Calculations on the reaction O-SnMe3* + H2O → O-SnMe2(OH)* + CH4 (co-reactant's ligand exchange; following O-H* + SnMe4 → O-SnMe3* + CH4; the grafted Sn is bonded to one O of the surface) on hydroxylated bixbyite In$_{2}$O$_{3}$(111) with 3.4 bridging OH/nm² (1.78 nm² surface cell) with transition-state theory on ωB97M-V//r2SCAN+rVV10 (remark: r2SCAN+rVV10 missed its lab check on barriers; a higher saddle may lie on the way; the barrier may be largely the molecule's release from another site) yield a decadic logarithm of the rate per available site in 1/s, from the gas phase over the barrier, at 1 Torr and 200 °C of -6.9, a decadic logarithm of the rate per available site in 1/s, from the gas phase over the barrier, at 1 Torr and 300 °C of -5.6, a decadic logarithm of the rate per available site in 1/s, from the gas phase over the barrier, at 1 Torr and 400 °C of -4.6, a lg(k/s⁻¹), adsorbed state → TS, at 100 °C of -10.5, a lg(k/s⁻¹), adsorbed state → TS, at 200 °C of -5.8 and a lg(k/s⁻¹), adsorbed state → TS, at 300 °C of -2.6.

Calculations on Ir substituting for Ta in cubic TaC (Fm-3m) with r2SCAN meta-GGA (remark: not checked against measurements) yield a heat of solution of iridium (references: bulk Ir and bulk Ta) of 4.34 eV.

Calculations on amorphous indium germanium oxide (In:Ge = 5:1 in atomic ratio) with interstitial hydrogen (simulation cell of 155 atoms, sample ID 5) with r2SCAN + transition-state theory (remark: a learned potential made the glass; the activation energy is too high, to judge by measurements on In-Ga-Zn oxides) yield an E$_{a}$(D) of the defect (q = +1, 100–400 °C) of 1.17 eV and a log10 D$_{0}$ (cm²/s), q = +1, 100–400 °C of -2.0.

Calculations on the band of the rock of SiH3 bonded to Si (2 modes per cell) at the reacting site after the step Si2H6(g) → Si2H5* + H* (at two bonded surface atoms (bare Si and bare Ge)) on (110)-oriented silicon with hydrogen surface termination outside the reaction site (cell area 1.3 nm²) with DFT (PBEsol) (remark: the product may have lower forms) yield a harmonic band position averaged over modes with intensities as weights of 476 1/cm.

With HSE06 hybrid DFT, we obtain for Zr on Hf's site next to Zr on Hf's site in monoclinic HfO2 (P21/c) (charge -1, spin 1/2, about C1 symmetry, nucleus: Hf with 7 O at 2.05 to 2.25 Å, 5.76 Å from the atom with the most spin) (remark: hardly checked against measurements for such a metal; the isotropic part lacks core polarization) a ¹⁷⁷Hf principal hyperfine coupling constant (smallest in magnitude) of 12.7 MHz, a principal component of A(¹⁷⁷Hf) with the second-largest magnitude of 13.5 MHz and a ¹⁷⁷Hf A-tensor eigenvalue of largest magnitude of 13.8 MHz.

With optB88-vdW//rev-vdW-DF2, we obtain for the reaction Rh(EtCp)(cod)* → Rh(cod)* + (EtCp)* on Rh(211) precovered with 1.1 (EtCp) per nm² (1.78 nm² cell, cod: 1,5-cyclooctadiene) (remark: the same calculation in rev-vdW-DF2 missed its lab check on clean surfaces' barriers; the clean surface was searched harder than the layer) a difference in gas-referenced transition-state energy between the covered and clean surfaces (covered − clean) of 0.25 eV.

Calculations on gaseous As2 (name: diarsenic) with binary-encounter-Bethe (BEB) theory on G0W0 levels//ωB97X-D3(BJ) (remark: not checked against measurements) yield a total electron-impact ionization cross section at 70 eV of 8.52 Å², a total electron-impact ionization cross section at 100 eV of 7.63 Å², a total electron-impact ionization cross section at 200 eV of 5.39 Å², a total electron-impact ionization cross section at 500 eV of 2.90 Å² and a total electron-impact ionization cross section at 1000 eV of 1.69 Å².

Calculations on substitutional Nb on the Ru site in amorphous Ru$_{37}$Ta$_{37}$N$_{26}$ (average over sites) with r2SCAN meta-GGA (remark: not checked against measurements; a learned potential made the glass; only 2 sites gave a value) yield a substitutional formation energy referenced to bulk Nb and bulk Ru of 0.03 eV.

Calculations on the reaction W((CH3)3CN)2(N(CH3)2)2* → W(CH3C(CH2)(CH3)N)((CH3)3CN)(N(CH3)2)2* + H* on Si-terminated tetragonal WSi2(112) with harmonic transition-state theory on optB88-vdW//rev-vdW-DF2 (remark: the same calculation in rev-vdW-DF2 missed its lab check on barriers) yield a log10(k$_{f}$/s⁻¹) at 200 °C of -4.9, a log10(k$_{f}$/s⁻¹) at 300 °C of -1.8, a log10(k$_{f}$/s⁻¹) at 400 °C of 0.4, a log10 of the reverse rate constant in s⁻¹ at 300 °C, per site at unit coverages of -6.8 and a log10 of the reaction probability per gas-surface collision at 300 °C of 0.0.

With r2SCAN+rVV10, we obtain for a threefold-coordinated As with a dangling bond, bonded to one As, one Ga and one In, near the interface of Al$_{2}$O$_{3}$ on the As-terminated In$_{0.5}$Ga$_{0.5}$As(001) surface (1.3 Å into the In0.5Ga0.5As from interface 1, the upper As-terminated (001) face of In0.5Ga0.5As against Al2O3, total charge 0, reaction: As-H + NH3 → As-NH2 + H2) (remark: one path at one site in one model; may include a change elsewhere in the stack; not checked against measurements) an activation barrier in the forward direction of 2.06 eV, a reverse barrier of 0.97 eV and a reaction energy of 1.09 eV.

With r2SCAN meta-GGA, we obtain for an unsupported Ø 1.26 nm nanowire with [111] axial orientation, made of cubic AlSc (Pm-3m) (modeled as a periodic Al$_{19}$Sc$_{19}$ cell of 38 atoms) a fraction of bulk bonds broken in the ideal cut (bond cutoff 3.51 Å) of 23 % and a fraction of atoms with CN < CN_bulk in the ideal bulk-truncated structure of 63 %.

Calculations on randomly placed Ca atoms on Si sites in CaSi (Cmcm) (6.2 per 100 lattice sites, or 12% of the Si sites) with DFT (PBEsol) (remark: many defects may have changed form on relaxing) yield a Fermi-level DOS per atom of 0.57 states/(eV atom).

With PBEsol on rescaled r2SCAN geometries, we obtain for a freestanding 0.64 nm (110) film of cubic HfN (Fm-3m) (4-layer slab at 300 K, current in the [1-10] direction) (remark: not checked against measurements; functionals differ widely on its moments; a lower magnetic state may have been missed) a ballistic conductance per width G/W at -0.2 eV relative to the Fermi level of 5.15 G₀/nm, a ballistic conductance per width G/W at -0.1 eV relative to the Fermi level of 4.60 G₀/nm, a ballistic conductance per width G/W at +0.1 eV relative to the Fermi level of 8.38 G₀/nm and a ballistic conductance per width G/W at +0.2 eV relative to the Fermi level of 10.1 G₀/nm.

With LAK on r2SCAN geometries, we obtain for an O atom (bonded to 4 In; 3.57 Å from the defect) at interstitial H (charge -1; as a hydroxyl; nearest metals Zn at 2.4 Å, In at 2.6 Å, In at 2.9 Å, In at 3.0 Å and In at 3.0 Å) in amorphous In-Zn oxide (In:Zn = 5:1) (remark: such values missed their lab check; a learned potential made the glass; the structure isn't a minimum in HSE06; it may ionize in a larger cell; metals trap two of the electrons, and in HSE06 such forms are almost never as stable as charge +1; includes a lasting rearrangement of the glass) a nuclear quadrupole coupling constant C_Q of ¹⁷O of -1.76 MHz.

Calculations on an Y adatom on Cu(111) with r2SCAN+rVV10 (remark: this method missed its lab check on barriers) yield a surface migration energy by the hopping mechanism, easiest direction of 0.017 eV.

With PBEsol on rescaled r2SCAN geometries, we obtain for S trapped at a vacancy of Ni in Ni3Al (Pm-3m) (S next to 8 Ni and 4 Al, including the vacancy's formation, S taken from H2S with release of H2, removed Ni referred to the pure element) (remark: not checked against measurements; run without spin, though r2SCAN would give the crystal moments) an E$_{sol}$ (no ZPE) of 0.20 eV and a zero-point-corrected dissolution energy (zero-point term from r²SCAN) of 0.09 eV.

Calculations on nitrogen outdiffusion at the silicon-terminated (111) surface of C54 TiSi$_{2}$ (axes a < b < c, the most weakly bound atom of an adsorbed layer of 4.4 N atoms/nm² (3 per cell), with the others left on the surface, from its most stable site 2.15 to 4.3 Å deep to that up to 2.15 Å deep) with BEEF-vdW on rescaled rev-vdW-DF2 geometries (remark: not checked against measurements; the clean surface is partly reconstructed; a lower route may have been missed; not the effective barrier, as the route passes a lower minimum that would trap the atom) yield an energy of the saddle point relative to the starting site, without zero-point energy of 0.60 eV.

With ωB97X-D3(BJ), we obtain for the gas-phase proton-transfer reaction HfCl$_{4}$ + PH$_{3}$ → Hf(PH$_{2}$)Cl$_{3}$ + HCl a Hf–Cl bond distance (reacting bond, first reactant) of 2.31 Å, a Mayer bond order of the reacting Hf-Cl bond in the first reactant of 1.17, a Hirshfeld partial charge on the Hf atom of the first reactant of 0.66 e, a length of the reacting H–P bond in the second reactant of 1.42 Å and a Mayer bond order (MBO) of the reactive H–P bond in the second reactant of 0.98.

Calculations on an O vacancy near the interface of orthorhombic Hf0.5Zr0.5O2(100) on amorphous SiO2 (5.9 Å into the orthorhombic Hf0.5Zr0.5O2 from interface 1, total charge +2, reaction: H in the O vacancy + H on a nearby anion → the vacancy + H2) with r2SCAN meta-GGA (remark: one path at one site in one model; the reactants have a lower arrangement; only H's modes are counted; not checked against measurements) yield a ΔZPE of the forward barrier for H of -0.091 eV, a ZPE correction to the forward barrier (D) of -0.064 eV, a change in reverse barrier height due to zero-point energy, H case of -0.058 eV, a zero-point energy correction to the reverse barrier for deuterium of -0.041 eV, a change in reaction energy due to zero-point energy, for hydrogen of -0.033 eV and a ZPE(final state) − ZPE(initial state), D isotope of -0.024 eV.

With r2SCAN-D4//ωB97X-D3(BJ), we obtain for the gas-phase proton-transfer reaction GeClF$_{3}$ + HF → GeF$_{4}$ + HCl (remark: the same calculation in ωB97M-V missed its lab check on activation energies) a singlet TS enthalpy relative to isolated reactants (T = 298 K) of 68.4 kJ mol⁻¹.

Calculations on a 3-atom Zn nanocluster on a bare rutile TiO$_{2}$(110) support (most stable 3D or vertical isomer) with r2SCAN+rVV10 (remark: depends on the slab's thickness) yield a minimum Zn–Zn distance within the cluster of 2.48 Å, a closest contact with a surface O atom of 2.03 Å, a cluster net charge from Bader analysis of 1.43 e, a μ$_{spin}$(cluster), Hirshfeld of 0.0 μ_B and a cluster–support adhesion energy, E$_{adh}$ (gas-phase cluster fixed in the adsorbed geometry as reference, positive for binding) of 1.69 eV.

With r2SCAN on HSE06 geometries, we obtain for a vacancy–Sc defect pair (V$_\text{N}$–Sc$_\text{Al}$) in wurtzite AlN (charge +2, spin 1/2, about Cs symmetry, nucleus: Al with 4 N at 1.86 to 1.91 Å, 6.17 Å from the atom with the most spin, mean of 2 alike) (remark: the isotropic part lacks core polarization) an isotropic hyperfine parameter a for ²⁷Al of 6.49 MHz and a ²⁷Al dipolar hyperfine coupling b (A$_{∥}$ = a$_{iso}$ + 2b) of 0.65 MHz.

Calculations on the reaction La-O + CH3OH → La-OCH3 + H-O of one molecule with one La-O bond in amorphous-phase La$_{2}$Si$_{2}$O$_{7}$ (one representative 2.51 Å bond, the attacked lanthanum having 7 O neighbours and the leaving O having 1 Si and 2 La neighbours at 97° and 136° from the bond, in the reacted configuration) with r2SCAN+rVV10 (remark: a learned potential made the glass; other bonds change too; the molecule falls apart with no barrier) yield a net charge on the attacked La by Bader partitioning of 2.18 e, a Bader charge q(O) of the leaving atom of -1.51 e, a partial charge (Bader) on the molecule's O of -1.24 e and a transferred-H Bader charge of 0.65 e.

Calculations on the elementary step SiHCl$_{3}$* → SiHCl$_{2}$* + Cl* on the Co/Si-terminated CoSi(100) surface precovered by 2.6 acac nm⁻² (1.56 nm² cell, acac: acetylacetonate) with harmonic transition-state theory on rev-vdW-DF2 (remark: this method missed its lab check on clean surfaces' barriers; a lower path may have been missed; DFT didn't follow the whole path) yield a log10(k$_{f}$/s⁻¹) at 200 °C of -0.5, a log10(k$_{f}$/s⁻¹) at 300 °C of 1.5, a log10(k$_{f}$/s⁻¹) at 400 °C of 3.0, a log10 of the reverse rate constant in s⁻¹ at 300 °C, per site at unit coverages of -3.8 and a log10(s$_{r}$) at 300 °C, with s$_{r}$ the reactive sticking coefficient without blocking by the layer of -10.3.

With r2SCAN+rVV10, we obtain for the reaction Si-C + HCl → Si-Cl + H-C of one molecule with one Si-C bond in amorphous SiOCN network in which 11% of the atoms are hydrogen (simulation cell Si$_{40}$O$_{40}$N$_{18}$C$_{10}$H$_{14}$) (before the molecule arrives at one representative 1.88 Å Si–C bond, attacked Si coordinated by 2 O and 2 C, leaving C by 2 H and 2 Si at 106°, 107° and 120° to that bond) (remark: the glass is a bond-switching model) a net charge on the attacked Si by Bader partitioning of 3.00 e and a Bader charge q(C) of the leaving atom of -1.45 e.

Calculations on Br trapped at a vacancy of C in WC (P-6m2) (Br next to 6 W and 8 C, including the vacancy's formation, Br taken from Br2 gas, removed C referred to the pure element) with PBEsol on rescaled r2SCAN geometries (remark: not checked against measurements) yield an E$_{sol}$ (no ZPE) of 5.43 eV and a zero-point-corrected dissolution energy (zero-point term from r²SCAN) of 5.48 eV.

Calculations on Mo–O bond cleavage in MoO$_{2}$(OH)-OMoO$_{2}$OH (a cluster model of MoO$_{3}$) by OH⁻ in aqueous solution (no extra explicit H2O, [etchant] = 1 M, hydrolytic pathway) with B3LYP-D4/C-PCM (remark: this method missed its lab check; the metal has fewer neighbors than in many solids, so may react far more easily than its film; the metal may hold too few waters; with so few waters the barrier may be far off; ωB97M-V's barriers on metals are below measured ones; forms with a further bridge, which can be much lower, were left out) yield a Gibbs free energy at 25 °C of the upper point relative to the lower point (points taken from the ωB97M-V barrier) of 34.1 kJ mol⁻¹.

With HSE06 on r2SCAN geometries, we obtain for an O atom (neighbours Ga at 1.85 Å (which has 4 O), Ga at 1.85 Å (5 O), In at 2.12 Å (3 O); 4.66 Å from the defect) at an O vacancy holding one H (charge 0; as H on metal; the missing O was bonded to 1 In and 2 Ga; nearest metals Ga at 1.8 Å, Ga at 2.0 Å, In at 2.5 Å, In at 2.6 Å and Ga at 3.5 Å) in amorphous In-Ga-Zn oxide (In:Ga:Zn = 2:3:1) (remark: not checked against measurements; a learned potential made the glass; it may ionize in a larger cell; this form is never the stable one in HSE06) an isotropic hyperfine interaction constant of the ¹⁷O nucleus of -95.0 MHz, a smallest-magnitude principal component of the oxygen-17 hyperfine interaction of -86.0 MHz, an oxygen-17 principal hyperfine parameter A of intermediate magnitude of -87.0 MHz and a largest-magnitude principal component of the oxygen-17 hyperfine interaction of -113 MHz.

Calculations on a Si atom (bonded to 4 O at 1.60 to 1.70 Å; 2.3 Å from the defect's centre; 2.4 Å into the amorphous SiO2 from the Si/SiO2 interface at the channel's lower face) at interstitial H (charge +1; 2.8 Å into the amorphous SiO2 from the SiO2/Hf0.5Zr0.5O2 interface nearest the channel's lower face) in a stack of Hf$_{0.5}$Zr$_{0.5}$O$_{2}$/SiO$_{2}$/Si(001) with PBEsol ΔSCF on HSE06 geometries (remark: atoms' shifts narrowly missed their lab check; one small model of the interface; the frozen core made Si's shifts 12% too large in test molecules) yield an E$_{B}$(Si 2p, with defect) − E$_{B}$(Si 2p, same atom without defect) of 0.86 eV, an initial-state contribution to the Si 2p core-level shift relative to the same atom without the defect of 0.81 eV and a final-state term of ΔE$_{B}$(Si 2p) relative to the same atom in the defect-free model of 0.05 eV.

Calculations on the removal of one surface atom as AsBr3(g) on bare GaAs(110) following bromine adsorption, 3.0 × 10¹⁴ cm⁻² Br added (1.35 nm² surface cell) with rev-vdW-DF2//r2SCAN+rVV10 (remark: not checked against measurements; a rebuilt layer, which a real surface needn't reach; an upper bound) yield an energy required for removal at the least strongly held site found, any ligands being taken from the surface of 4.00 eV.

Calculations on a N–N defect pair (N$_\text{O}$–N$_\text{O}$) in hafnon (HfSiO$_{4}$) (charge -1, spin 1/2, about C1 symmetry, nucleus: Hf with 7 O at 2.11 to 2.29 Å and 1 N at 2.14 Å, 2.14 Å from the atom with the most spin) with r2SCAN on HSE06 geometries (remark: this charge is never the stable one; the isotropic part lacks core polarization) yield a Hf-177 isotropic HFCC of -23.4 MHz and a dipolar ¹⁷⁷Hf hyperfine coupling constant T (A∥ = a$_{iso}$ + 2T) of 1.00 MHz.

With r2SCAN meta-GGA, we obtain for an In atom (neighbours O at 2.07, 2.14, 2.14 and 2.21 Å; H at 1.84 Å; nearest metal Ga at 2.98 Å; 1.84 Å from the defect) at interstitial H (charge -1; as H on metal; nearest metals In at 1.8 Å, In at 2.3 Å, Ga at 2.4 Å, Ga at 2.7 Å and Ga at 3.1 Å) in amorphous indium gallium zinc oxide with an atomic ratio of In:Ga:Zn = 1:3:2 (remark: not checked against measurements; a learned potential made the glass; usually not the lowest form at this charge; includes a lasting rearrangement of the glass; without the cell's charged background, about 0.2 eV higher per unit of positive charge; with the core hole its sign may differ) an initial-state indium 1s core-electron binding energy minus its mean value in the film without defects of 0.03 eV and an initial-state In 1s core-level binding energy shift relative to the same atom in the defect-free structure of 0.11 eV.